We ran r2SCAN on a Ga atom (bonded to 5 O; 2.33 Å from the defect) at interstitial H (charge -1; as a hydroxyl; nearest metals Ga at 2.3 Å, In at 2.8 Å, In at 2.9 Å, In at 3.2 Å and In at 3.3 Å) in amorphous form of InGaZnO₄ (remark: not checked against measurements; a learned potential made the glass; it may ionize in a larger cell; metals trap two of the electrons, and in HSE06 such forms are almost never as stable as charge +1; without the cell's charged background, about 0.2 eV higher per unit of positive charge; with the core hole its sign may differ) and found that its initial-state contribution to the Ga 1s binding energy shift from the average over Ga atoms in the defect-free film is 0.08 eV and its initial-state gallium 1s core-electron binding energy minus that of the same atom without the defect is 0.06 eV.